[B2GP-PLYP-D3(BJ)//ωB97X-D3(BJ)] gas-phase dissociative electron attachment e⁻ + AsCl2(OtBu) → AsCl2⁻ + OtBu (remark: not checked against measurements; a ground state's spin is unsure): thermodynamic energy threshold E_thr at 0 K = 1.51 eV
[B2GP-PLYP-D3(BJ)//ωB97X-D3(BJ)] gas-phase dissociative ionization e⁻ + InMe(OtBu) → In(OtBu)⁺ + CH3 + 2 e⁻ (remark: not checked against measurements): thermodynamic energy threshold E_thr at 0 K = 8.78 eV
[r2SCAN-D4//ωB97X-D3(BJ)] Cl-loss channel forming TaClBr⁻ in DEA to gaseous TaCl2Br (remark: not checked against measurements; a ground state's spin is unsure): thermodynamic energy threshold E_thr at 0 K = 3.58 eV
[ωB97M-V//ωB97X-D3(BJ)] reaction HfCl2(NH3)(g) + e⁻ → HfCl2(g) + NH3⁺(g) + 2e⁻ (remark: not checked against measurements; spin-contaminated): thermodynamic energy threshold E_thr at 0 K = 10.88 eV
[CCSD(T)//ωB97X-D3(BJ)] dissociative electron capture by gaseous AlCl2(NH2) to give AlCl(NH2) + Cl⁻ (remark: not checked against measurements): thermodynamic energy threshold E_thr at 0 K = 1.58 eV
[B2GP-PLYP-D3(BJ)//ωB97X-D3(BJ)] gas-phase dissociative ionization e⁻ + AlMe2(NiPr2) → AlMe2 + NiPr2⁺ (rearranged) + 2 e⁻ (remark: not checked against measurements): thermodynamic energy threshold E_thr at 0 K = 9.05 eV
[r2SCAN-D4//ωB97X-D3(BJ)] the gas-phase ion-pair formation e⁻ + ZnEt → Zn⁺ + C2H5⁻ + e⁻ (remark: not checked against measurements): thermodynamic energy threshold E_thr at 0 K = 10.34 eV
[PBE0-D3(BJ)//ωB97X-D3(BJ)] the gas-phase dissociative ionization e⁻ + SnCl(NMe2) → Sn(NMe2)⁺ + Cl + 2 e⁻ (remark: not checked against measurements): thermodynamic energy threshold E_thr at 0 K = 10.46 eV